Calculated properties

crystal; case; theory; remark; standard-state reduction potential referenced to SHE [V]
the aqueous half-reaction [Ru(HO2)3(H2O)3]⁺ + e⁻ ⇌ [Ru(HO2)3(H2O)3]; ligand, in any protonation state: peroxide; ωB97M-V/SMD//B3LYP-D4 with 12 explicit outer waters; the method's mean absolute error on like measurements is 0.19 V; 0.97